Relaxed structures from a DFT study of interstitial In near the interface of amorphous Al2O3 on amorphous InGaZn4O7

They can include metastable forms and reference structures, such as a clean host or a free molecule. Learned potentials proposed many of the starting structures, and made any amorphous part.

A periodic cell (Al52Ga11In12O155Zn44, charge +3), relaxed in r2SCAN:
274
Lattice="11 0 0 0 11 0 0 0 25.5228" pbc="T T T"
O 2.124 0.244 0.121
Al 3.557 1.279 0.076
Zn 3.543 4.222 0.055
O 8.566 7.718 0.106
Zn 0.509 1.31 0.16
O 5.486 3.88 0.213
Al 10.59 4.574 0.306
Zn 10.64 7.841 0.313
Zn 5.006 8.666 0.346
Ga 6.614 0.532 0.469
O 7.029 9.753 0.525
In 7.42 5.863 0.672
O 3.116 8.698 0.746
Zn 8.588 2.335 1.43
O 2.797 5.441 1.396
O 5.704 7.184 1.483
O 3.933 1.877 1.711
O 10.412 1.606 1.847
In 8.349 8.844 1.83
O 6.834 1.356 2.123
O 7.696 4.005 2.092
O 10.662 4.534 2.123
O 0.669 7.598 2.177
In 5.655 3.163 2.342
Zn 4.167 6.297 2.341
Zn 1.197 5.74 2.516
Zn 2.202 8.822 2.476
O 8.094 6.761 2.698
Zn 10.895 0.099 2.936
Ga 3.022 0.973 3.052
Zn 0.305 2.87 3.148
O 9.793 9.508 3.069
O 1.761 10.609 3.122
O 4.869 4.873 3.432
In 6.289 7.689 3.471
O 7.152 9.553 3.458
In 8.894 4.851 3.609
O 3.777 7.837 3.622
O 4.423 0.015 3.797
Zn 6.36 0.467 3.792
O 2.117 2.445 3.777
Zn 10.607 7.812 3.815
O 1.894 5.455 4.393
O 5.374 2.457 4.514
O 10.195 3.388 4.716
Zn 4.25 9.315 4.692
Ga 8.783 10.09 4.67
In 3.334 3.826 4.772
O 10.371 0.239 4.902
O 9.917 6.255 4.912
Zn 5.724 5.559 5.102
O 0.99 8.387 5.059
Zn 2.533 7.167 5.167
O 7.649 0.406 5.298
O 7.599 4.957 5.344
Zn 1.071 10.351 5.408
O 6.456 7.324 5.524
Zn 4.447 0.858 5.688
O 9.065 8.6 5.695
In 0.348 4.847 5.774
Zn 9.598 1.706 5.951
Ga 8.277 6.815 5.952
O 2.619 0.339 6.137
In 6.548 3.17 6.246
O 4.566 4.588 6.23
O 5.077 9.856 6.242
O 1.866 3.625 6.636
O 3.363 7.792 6.789
In 10.776 8.063 6.885
Zn 6.735 10.834 6.946
Zn 1.658 1.673 7.068
O 5.544 1.47 7.167
O 8.285 2.404 7.17
Zn 5.479 8.251 7.308
O 0.65 6.208 7.398
O 0.881 9.691 7.444
Zn 2.952 9.681 7.445
O 10.838 1.583 7.609
O 8.885 6.985 7.734
Zn 4.76 5.066 8.115
O 6.354 4.045 8.215
Zn 2.486 6.824 8.207
O 6.81 9.55 8.368
Ga 2.03 3.879 8.522
O 5.662 6.765 8.506
Zn 9.796 2.904 8.593
Zn 4.319 1.228 8.67
Zn 0.147 10.977 8.703
O 2.642 2.167 8.884
Zn 7.078 2.365 8.857
Zn 7.361 5.646 8.916
Zn 10.3 5.745 8.984
O 3.931 10.339 8.962
O 3.151 5.176 9.148
O 8.85 4.489 9.339
O 0.452 4.062 9.404
In 8.377 8.592 9.384
O 9.621 10.222 9.654
O 2.294 7.846 9.758
O 5.795 1.378 9.995
O 8.642 2.068 10.094
Zn 5.721 10.228 10.09
O 10.42 7.23 10.208
O 1.229 0.035 10.311
O 7.55 7.029 10.447
Zn 5.546 7.264 10.398
In 2.883 9.634 10.725
Ga 8.622 0.388 10.813
In 2.215 1.744 11.029
Ga 1.077 7.318 11.013
Ga 8.468 3.704 11.137
O 4.794 8.832 11.234
O 7.354 10.136 11.172
O 6.639 3.94 11.307
Zn 3.471 5.128 11.288
Ga 5.466 2.496 11.418
Zn 0.457 4.422 11.393
O 3.761 3.213 11.491
Zn 10.855 10.066 11.481
O 3.582 0.34 11.788
O 9.655 4.973 11.835
Zn 9.005 6.931 11.788
O 4.963 6.149 11.939
O 1.714 5.827 11.998
O 1.235 8.837 12.038
O 0.732 2.68 12.146
O 9.748 0.43 12.241
O 9.448 8.65 12.622
Zn 6.489 5.314 12.77
O 8.464 2.675 12.869
Zn 4.754 7.843 12.992
Zn 7.791 9.574 13.019
O 5.698 1.609 13.112
Ga 10.195 2.017 13.157
Al 4.174 0.538 13.411
O 8.023 6.229 13.603
Zn 0.037 8.572 13.696
Zn 9.684 5.276 13.812
O 3.023 7.536 13.865
Al 2.012 6.089 14.037
Ga 7.13 2.442 14.115
Zn 4.317 3.29 14.057
O 6.364 8.313 14.083
O 3.226 1.683 14.239
Zn 1.588 2.682 14.159
O 2.714 4.439 14.199
O 0.224 6.657 14.215
O 6.181 4.08 14.314
O 4.245 9.977 14.305
O 0.25 1.224 14.382
O 10.509 3.695 14.386
O 7.222 10.627 14.569
O 1.25 9.614 14.829
Al 2.874 8.923 14.932
Al 7.581 7.303 14.969
Al 5.8 9.749 15.229
Al 0.371 10.987 15.542
O 7.801 1.883 15.747
O 9.06 7.812 15.824
O 9.713 10.414 15.933
Al 8.13 0.175 15.952
Al 5.886 4.77 16.05
O 4.342 5.693 15.994
O 1.819 6.015 15.983
O 4.578 3.245 16.135
Al 10.739 3.758 16.108
Al 2.957 4.434 16.136
Al 0.169 6.706 16.05
O 1.483 3.255 16.241
O 6.839 6.355 16.233
O 5.321 0.153 16.517
O 10.082 5.403 16.564
O 3.196 8.415 16.58
O 6.361 8.884 16.681
O 7.371 4.131 16.971
Al 9.727 8.963 16.955
O 0.894 0.521 17.053
Al 4.819 1.773 17.077
O 0.325 8.188 17.058
O 9.839 2.837 17.236
Al 3.494 6.495 17.386
Al 1.593 1.991 17.511
Al 7.94 2.513 17.519
Al 8.507 5.372 17.509
O 7.72 0.011 17.701
Al 6.404 7.453 17.793
Al 1.916 8.649 17.801
O 3.265 1.536 17.916
O 3.061 4.719 17.922
Al 6.06 10.232 17.941
O 6.137 2.31 18.195
O 5 6.559 18.428
O 7.757 6.593 18.572
O 2.4 7.193 18.61
O 9.451 9.416 18.657
O 2.181 10.024 18.829
O 1.071 2.922 18.918
O 8.757 1.89 19.095
Al 10.168 3.062 19.084
O 9.142 4.562 19.069
O 5.971 8.82 19.072
Al 8.91 0.127 19.218
Al 3.283 0.341 19.221
O 5.04 0.108 19.285
Al 2.472 4.158 19.456
Al 5.71 3.082 19.701
O 6.415 4.676 20.05
O 1.103 5.275 20.046
Al 9.967 8.474 20.043
O 3.908 3.088 20.117
Al 8.15 5.597 20.127
Al 5.15 5.915 20.063
O 0.692 8.387 20.15
O 10.641 0.233 20.267
Al 1.974 6.941 20.302
Al 1.149 10.124 20.395
O 9.324 6.954 20.468
Al 4.999 8.638 20.546
O 7.718 10.805 20.547
O 3.535 5.563 20.644
Al 6.055 0.32 20.777
O 2.416 0.413 20.777
O 10.491 3.024 20.936
O 3.265 8.336 20.966
O 5.885 2.035 21.134
O 5.781 7.145 21.197
Al 0.518 4.362 21.402
Al 10.698 1.423 21.649
O 9.469 9.168 21.632
O 5.277 9.983 21.651
Al 4.263 2.597 21.839
O 8.287 5.542 22.025
O 2.11 3.766 22.077
O 1.773 6.607 22.125
Al 8.96 7.283 22.164
Al 8.364 10.495 22.205
O 0.937 10.021 22.35
O 9.193 1.129 22.522
Al 3.238 5.314 22.489
Al 2.318 0.296 22.554
Al 2.893 8.079 22.707
O 3.934 1.126 22.781
O 4.665 4.052 22.841
O 1.018 1.571 22.949
O 10.723 4.812 22.959
O 7.56 7.911 22.983
O 6.807 0.302 23.073
Al 5.894 7.212 23.065
O 4.125 6.838 23.194
Al 8.886 4.587 23.335
O 10.352 7.48 23.284
Al 10.564 9.299 23.321
O 7.497 3.377 23.422
Al 5.033 10.58 23.364
O 3.215 9.841 23.512
Al 7.87 1.659 23.555
Al 0.715 6.337 23.593
Al 1.579 3.215 23.758
O 8.927 9.933 23.874
Al 5.99 4.21 24.017
O 2.29 5.08 24.118
O 5.713 8.859 24.106
O 1.834 7.867 24.175
O 6.427 5.897 24.26
Al 7.634 8.891 24.471
O 2.92 2.635 24.767
Al 2.058 9.531 24.999
O 4.991 0.357 25.127
O 0.316 3.148 25.096
O 8.976 4.788 25.131
O 0.233 9.545 25.069
O 8.013 1.5 25.296
O 0.344 6.097 25.4
Zn 2.477 6.694 25.516

A periodic cell (Al52Ga11In12O155Zn44, charge +3), relaxed in r2SCAN:
274
Lattice="11 0 0 0 11 0 0 0 25.5228" pbc="T T T"
Zn 0.559 1.439 0.023
O 8.387 7.668 0.027
Zn 10.278 7.86 0.036
O 0.278 9.538 0.019
O 5.659 4.023 0.176
Al 10.589 4.617 0.338
Zn 4.997 8.6 0.268
Ga 6.6 0.432 0.376
In 7.276 5.787 0.45
Zn 2.082 7.091 0.522
O 7.015 9.692 0.507
O 3.186 8.912 0.797
Zn 8.739 2.046 1.29
O 5.832 7.196 1.311
O 2.975 5.623 1.402
O 3.885 1.822 1.621
O 10.511 1.35 1.722
Zn 10.928 10.352 1.81
O 6.72 1.168 2.028
In 7.695 8.314 2.006
O 10.844 4.451 2.117
In 5.64 3.022 2.198
O 8.183 6.286 2.316
O 1.143 7.543 2.321
Zn 4.46 6.413 2.417
O 8.009 3.393 2.451
Zn 1.399 5.599 2.604
Zn 2.679 8.921 2.722
O 9.607 9.239 2.829
O 1.602 10.605 2.904
Ga 2.953 0.937 2.951
Zn 0.255 2.59 3.116
O 4.808 4.675 3.265
In 9.102 4.937 3.489
Zn 6.055 0.182 3.594
Zn 10.767 7.825 3.627
O 6.995 9.357 3.606
O 3.92 7.773 3.749
O 4.165 10.825 3.748
O 2.111 2.387 3.777
O 5.725 2.319 4.297
In 7.985 2.377 4.306
Ga 8.767 10.04 4.375
O 1.869 5.466 4.522
O 10.187 3.368 4.614
Zn 5.534 8.493 4.635
In 3.266 3.859 4.692
Zn 6.002 5.287 4.678
O 7.638 0.454 4.848
Zn 0.977 10.444 4.84
O 10.224 0.218 4.918
O 9.834 6.373 4.942
Zn 2.627 7.3 5.149
O 0.959 8.451 5.059
O 7.61 4.257 5.172
O 6.593 6.958 5.283
Zn 4.154 0.107 5.671
In 0.294 4.795 5.796
O 8.973 8.856 5.799
Ga 8.244 7.145 5.901
O 4.619 4.583 6.05
O 5.423 9.679 6.143
O 2.266 0.074 6.162
In 6.077 3.004 6.368
Zn 9.476 1.057 6.452
O 1.793 3.52 6.663
In 10.743 8.04 6.747
O 5 1.321 6.934
O 3.247 7.783 6.911
Zn 6.674 10.976 7.002
Zn 1.595 1.582 7.068
O 7.785 1.662 7.185
O 0.551 6.155 7.403
Zn 2.497 9.549 7.468
O 8.815 7.05 7.705
O 10.77 1.503 7.808
Zn 5.123 8.605 7.76
Zn 4.795 5.299 7.869
O 0.654 9.348 7.949
O 6.325 4.052 8.187
Zn 2.338 6.766 8.264
Ga 2.118 3.788 8.526
O 5.691 6.874 8.496
O 6.735 9.745 8.585
Zn 4.226 1.027 8.665
Zn 7.391 5.669 8.819
O 3.853 10.087 8.784
O 2.57 2.038 8.906
Zn 7.162 2.441 8.923
Zn 10.068 2.894 8.924
Zn 0.075 10.879 8.894
O 3.238 5.116 9.036
Zn 10.325 5.755 9.003
In 8.352 8.596 9.212
O 8.883 4.453 9.251
O 0.572 4.074 9.491
O 9.494 10.207 9.837
O 5.74 1.435 9.896
O 2.473 7.621 9.936
O 8.692 2.097 10.165
O 10.483 7.178 10.273
Zn 5.781 10.341 10.31
O 7.603 7.062 10.394
Zn 5.595 7.251 10.412
O 1.261 10.984 10.409
In 2.905 9.559 10.69
Ga 8.611 0.446 10.987
In 2.234 1.717 11.095
Ga 1.114 7.273 11.1
Ga 8.466 3.729 11.185
Zn 3.495 5.179 11.174
O 4.847 8.841 11.231
O 6.641 3.955 11.282
Ga 5.437 2.525 11.357
O 3.741 3.249 11.443
Zn 0.495 4.429 11.484
Zn 10.836 10.009 11.553
O 7.207 10.507 11.555
O 3.719 0.314 11.66
O 9.663 4.982 11.823
Zn 9.023 6.982 11.751
O 4.974 6.16 11.94
O 1.761 5.793 12.085
O 1.263 8.816 12.077
O 0.738 2.671 12.179
O 9.848 0.458 12.317
O 9.463 8.669 12.663
Zn 6.484 5.319 12.777
O 8.463 2.675 12.882
Zn 4.772 7.859 12.991
O 5.68 1.682 13.088
Zn 7.825 9.582 13.122
Ga 10.205 2.057 13.216
Al 4.22 0.532 13.327
O 8.02 6.264 13.581
Zn 0.053 8.579 13.748
Zn 9.692 5.348 13.81
O 3.049 7.556 13.881
Zn 4.314 3.274 14.029
Al 2.056 6.093 14.049
O 3.179 1.667 14.051
Ga 7.121 2.45 14.118
O 6.365 8.34 14.1
Zn 1.592 2.716 14.185
O 2.728 4.435 14.242
O 0.259 6.67 14.248
O 6.188 4.097 14.319
O 4.257 10.009 14.279
O 10.498 3.76 14.383
O 0.218 1.325 14.511
O 7.206 10.675 14.615
O 1.261 9.671 14.834
Al 2.883 8.965 14.918
Al 7.581 7.325 14.965
Al 5.793 9.782 15.244
Al 0.373 0.022 15.584
O 7.806 1.921 15.754
O 9.058 7.837 15.81
O 9.713 10.435 15.936
Al 8.14 0.216 15.971
Al 5.9 4.789 16.039
O 4.358 5.688 16
O 1.868 6.045 16.016
O 4.549 3.217 16.101
Al 10.728 3.769 16.108
Al 0.215 6.708 16.081
Al 2.981 4.419 16.153
O 6.856 6.374 16.232
O 1.474 3.273 16.264
O 5.293 0.171 16.527
O 10.095 5.427 16.576
O 3.208 8.462 16.565
O 6.378 8.914 16.68
Al 9.729 8.977 16.941
O 7.37 4.159 16.972
O 0.878 0.532 17.112
Al 4.806 1.787 17.097
O 0.335 8.215 17.055
O 9.833 2.853 17.245
Al 3.473 6.505 17.369
Al 1.569 2.019 17.546
Al 7.933 2.544 17.529
Al 8.497 5.415 17.494
O 7.714 0.055 17.709
Al 6.393 7.486 17.787
Al 1.938 8.693 17.788
O 3.246 1.567 17.929
O 3.067 4.73 17.933
Al 6.055 10.264 17.938
O 6.128 2.352 18.192
O 4.991 6.581 18.402
O 7.751 6.633 18.571
O 2.4 7.232 18.602
O 9.45 9.443 18.64
O 2.211 10.054 18.835
O 1.052 2.965 18.944
O 8.745 1.923 19.112
Al 10.153 3.1 19.093
O 9.127 4.595 19.054
O 5.931 8.854 19.05
Al 8.912 0.159 19.212
Al 3.292 0.383 19.241
O 5.049 0.165 19.271
Al 2.462 4.208 19.478
Al 5.7 3.107 19.707
O 6.405 4.703 20.047
O 1.086 5.343 20.045
Al 5.136 5.94 20.032
Al 9.971 8.482 20.003
O 3.898 3.111 20.1
Al 8.14 5.621 20.115
O 0.691 8.441 20.154
O 10.659 0.278 20.256
Al 1.98 7 20.306
Al 1.158 10.172 20.369
O 9.335 6.972 20.461
Al 4.955 8.669 20.515
O 7.714 10.801 20.521
O 3.518 5.602 20.621
Al 6.06 0.345 20.77
O 2.412 0.437 20.801
O 10.459 3.081 20.952
O 3.239 8.369 20.968
O 5.863 2.056 21.14
O 5.774 7.185 21.133
Al 0.5 4.425 21.397
Al 10.701 1.472 21.642
O 9.495 9.199 21.587
O 5.235 10.021 21.605
Al 4.211 2.62 21.818
O 2.11 3.812 22.02
O 8.32 5.543 22.009
O 1.76 6.693 22.135
Al 8.962 7.259 22.161
Al 8.336 10.473 22.183
O 0.918 10.083 22.406
O 9.195 1.105 22.484
Al 3.228 5.373 22.47
Al 2.298 0.339 22.597
Al 2.892 8.107 22.744
O 3.898 1.175 22.799
O 4.635 4.076 22.793
O 1.011 1.649 22.947
O 7.568 8.011 22.883
O 6.818 0.27 23.009
O 10.733 4.877 22.959
Al 5.892 7.266 22.974
O 4.132 6.867 23.142
Al 10.514 9.31 23.128
O 7.513 3.367 23.334
Al 8.921 4.567 23.313
O 10.363 7.523 23.318
Al 5.009 10.562 23.327
Al 7.856 1.652 23.477
O 3.217 9.842 23.477
Al 1.616 3.335 23.738
Al 0.807 6.366 23.667
Al 6.007 4.212 23.883
O 8.991 9.92 23.875
O 6.457 5.889 24.016
O 5.705 8.878 24.027
O 2.226 5.14 24.069
O 1.824 7.927 24.259
Al 7.617 8.909 24.461
O 3.003 2.821 24.756
O 4.995 0.403 25.015
Al 2.079 9.585 25.042
O 0.344 3.25 25.057
O 8.967 4.714 25.122
O 7.976 1.447 25.201
O 2.124 0.364 25.353
Al 3.581 1.363 25.451
Zn 3.541 4.485 25.519
O 0.267 6.186 25.453

A periodic cell (Al52Ga11In12O155Zn44, charge +3), relaxed in HSE06:
274
Lattice="11 0 0 0 11 0 0 0 25.5228" pbc="T T T"
O 2.148 0.257 0.019
Al 3.583 1.28 0.024
Zn 3.582 4.293 0.033
Zn 0.536 1.317 0.101
O 5.525 3.85 0.134
O 8.532 7.712 0.238
Al 10.65 4.589 0.278
Zn 5.066 8.666 0.344
Zn 10.554 7.901 0.418
Ga 6.634 0.486 0.466
O 6.973 9.711 0.548
In 7.468 5.81 0.571
O 3.165 8.73 0.715
Zn 8.612 2.296 1.406
O 2.902 5.558 1.359
O 5.919 7.18 1.496
O 3.961 1.807 1.682
O 10.454 1.593 1.808
O 6.857 1.337 2.098
O 7.745 3.977 2.108
O 10.803 4.498 2.094
In 7.743 8.515 2.08
In 5.676 3.115 2.171
O 0.757 7.63 2.176
Zn 4.191 6.635 2.265
Zn 1.302 5.761 2.49
Zn 2.297 8.918 2.479
Zn 10.69 10.917 2.719
O 8.181 6.509 2.752
O 9.526 9.366 2.916
O 1.689 10.705 3.047
Ga 3.084 0.982 3.091
Zn 0.437 2.759 3.134
O 4.82 4.897 3.101
In 9.166 4.743 3.565
O 3.751 7.992 3.602
O 6.948 9.623 3.619
Zn 10.543 7.833 3.688
O 2.263 2.497 3.822
In 6.433 5.909 3.759
O 4.428 0.062 3.937
Zn 6.315 0.706 3.875
O 5.498 2.686 4.365
O 1.982 5.473 4.38
Zn 5.24 9.072 4.43
Ga 8.632 10.051 4.555
O 10.263 0.193 4.724
O 10.335 3.358 4.702
In 3.559 3.947 4.656
O 10.01 6.285 4.938
Zn 2.481 7.342 4.954
O 0.893 8.471 4.996
Zn 1.038 10.426 5.049
O 7.682 4.985 5.195
O 7.695 0.484 5.317
O 6.402 7.304 5.276
In 0.471 4.837 5.741
O 8.96 8.614 5.667
Zn 4.272 0.427 5.845
Zn 9.461 1.605 5.9
Ga 8.193 6.865 5.853
O 4.688 4.86 6.146
O 2.384 0.18 6.214
In 6.473 3.363 6.159
O 5.225 9.724 6.266
Zn 4.938 6.828 6.448
O 1.887 3.601 6.693
O 3.18 7.663 6.75
In 10.697 7.976 6.699
Zn 6.742 10.951 6.925
O 5.387 1.53 7.041
Zn 1.552 1.679 7.016
O 8.176 2.483 7.111
O 0.539 6.163 7.412
Zn 2.57 9.538 7.414
O 10.725 1.502 7.577
O 8.694 6.998 7.679
O 0.669 9.409 7.706
Zn 5.223 8.914 8.055
O 6.365 4.139 8.2
Zn 4.712 4.947 8.224
Zn 2.302 6.75 8.234
O 5.508 6.941 8.401
Zn 9.729 2.874 8.549
Zn 4.268 1.13 8.605
Ga 2.004 3.787 8.565
O 6.862 9.893 8.59
Zn 0.063 10.925 8.715
Zn 7.028 2.38 8.786
Zn 7.429 5.709 8.816
O 3.841 10.174 8.785
O 2.602 2.075 8.9
Zn 10.343 5.691 9.025
O 3.106 5.122 9.145
In 8.388 8.61 9.204
O 8.851 4.489 9.324
O 0.44 3.993 9.452
O 2.386 7.723 9.834
O 9.553 10.2 9.756
O 5.705 1.441 9.945
O 8.575 2.077 10.07
O 10.453 7.175 10.24
O 7.547 7.108 10.337
O 1.259 10.992 10.283
Zn 5.562 7.249 10.406
Zn 5.741 10.456 10.483
In 2.867 9.592 10.674
Ga 8.644 0.449 10.9
In 2.209 1.702 11.047
Ga 8.452 3.704 11.118
Ga 1.097 7.283 11.054
O 4.812 8.859 11.188
O 6.63 3.953 11.322
Ga 5.441 2.535 11.412
Zn 0.436 4.398 11.436
Zn 3.453 5.127 11.358
O 3.732 3.211 11.454
Zn 10.842 10.008 11.453
O 7.306 10.436 11.509
O 3.67 0.302 11.707
Zn 8.992 6.965 11.737
O 9.623 4.968 11.837
O 4.973 6.172 11.938
O 1.259 8.825 12.029
O 1.704 5.8 12.051
O 9.9 0.491 12.201
O 0.78 2.673 12.187
O 9.477 8.662 12.624
Zn 6.484 5.306 12.806
O 8.466 2.64 12.86
Zn 4.762 7.874 13.002
O 5.68 1.645 13.106
Zn 7.862 9.583 13.14
Ga 10.215 2.042 13.186
Al 4.191 0.526 13.37
O 8.012 6.274 13.588
Zn 0.069 8.574 13.71
Zn 9.683 5.329 13.814
O 3.031 7.549 13.88
O 3.193 1.658 14.135
Ga 7.145 2.431 14.124
Zn 4.323 3.247 14.113
Al 2.032 6.091 14.08
O 6.364 8.342 14.1
Zn 1.59 2.695 14.182
O 2.739 4.44 14.223
O 0.244 6.673 14.247
O 6.193 4.068 14.338
O 4.255 9.99 14.302
O 10.502 3.741 14.386
O 0.203 1.288 14.481
O 7.223 10.652 14.635
O 1.26 9.655 14.825
Al 2.874 8.944 14.944
Al 7.565 7.318 14.987
Al 5.8 9.772 15.265
Al 0.37 0.004 15.577
O 7.811 1.897 15.769
O 9.041 7.827 15.834
Al 8.139 0.193 16.003
O 4.345 5.672 16.014
O 1.839 6.013 16
O 9.716 10.419 15.959
O 4.572 3.215 16.146
Al 10.746 3.76 16.108
Al 5.899 4.774 16.065
Al 0.197 6.704 16.077
Al 2.968 4.425 16.158
O 6.805 6.368 16.222
O 1.49 3.255 16.253
O 5.317 0.153 16.549
O 10.102 5.412 16.579
O 3.189 8.428 16.583
O 6.364 8.89 16.697
O 7.388 4.152 16.979
Al 9.724 8.961 16.968
O 0.909 0.524 17.082
Al 4.831 1.767 17.124
O 0.33 8.197 17.055
O 9.842 2.868 17.25
Al 3.498 6.483 17.403
Al 1.602 1.996 17.536
Al 7.952 2.536 17.537
Al 8.547 5.356 17.54
O 7.722 0.014 17.732
Al 6.409 7.45 17.794
Al 1.921 8.654 17.814
O 3.271 1.532 17.94
O 3.067 4.715 17.934
Al 6.072 10.231 17.968
O 6.152 2.336 18.21
O 5.003 6.565 18.436
O 7.766 6.583 18.558
O 2.392 7.188 18.605
O 9.463 9.423 18.666
O 2.197 10.02 18.845
O 1.077 2.933 18.928
O 8.777 1.892 19.093
Al 10.183 3.063 19.102
O 9.155 4.564 19.095
O 5.981 8.815 19.077
Al 8.924 0.132 19.239
Al 3.3 0.332 19.24
O 5.061 0.118 19.301
Al 2.486 4.168 19.473
Al 5.714 3.094 19.72
O 3.914 3.094 20.111
O 6.422 4.687 20.055
O 1.115 5.274 20.053
Al 8.154 5.61 20.135
Al 5.162 5.927 20.072
Al 9.974 8.494 20.06
O 0.699 8.394 20.156
O 10.65 0.233 20.268
Al 1.987 6.942 20.305
Al 1.156 10.129 20.408
O 9.302 6.984 20.462
Al 5.017 8.64 20.549
O 3.545 5.567 20.635
O 7.735 10.809 20.559
Al 6.077 0.33 20.812
O 2.422 0.412 20.785
O 10.511 3.012 20.951
O 3.285 8.326 20.951
O 5.877 2.046 21.141
O 5.81 7.154 21.197
Al 0.542 4.352 21.406
O 9.474 9.171 21.647
O 5.282 9.984 21.645
Al 10.724 1.407 21.665
Al 4.24 2.599 21.833
O 8.324 5.535 22.012
O 2.141 3.762 22.065
O 1.791 6.609 22.114
Al 8.974 7.285 22.17
Al 8.374 10.483 22.224
O 0.924 10.055 22.36
O 9.223 1.107 22.539
Al 3.246 5.324 22.482
Al 2.327 0.298 22.565
Al 2.928 8.073 22.693
O 3.932 1.136 22.788
O 4.669 4.054 22.812
O 10.749 4.82 22.949
O 6.819 0.307 23.027
O 1.043 1.589 22.953
O 7.598 7.878 23.039
Al 5.917 7.217 23.065
O 4.149 6.831 23.175
Al 8.928 4.569 23.307
O 10.363 7.486 23.274
Al 10.576 9.298 23.349
O 7.537 3.364 23.388
Al 5.05 10.56 23.36
Al 7.885 1.645 23.543
O 3.235 9.833 23.474
Al 0.724 6.358 23.585
Al 1.619 3.237 23.756
Al 6.017 4.186 23.947
O 8.929 9.92 23.898
O 2.284 5.096 24.103
O 1.847 7.89 24.134
O 5.73 8.85 24.078
O 6.446 5.862 24.208
Al 7.679 8.855 24.54
O 2.952 2.681 24.787
Al 2.077 9.534 24.965
O 5.023 0.366 25.089
O 0.352 3.163 25.072
O 9.025 4.752 25.105
O 0.255 9.538 25.08
O 8.004 1.478 25.276
O 0.334 6.151 25.4
Zn 2.406 6.75 25.519
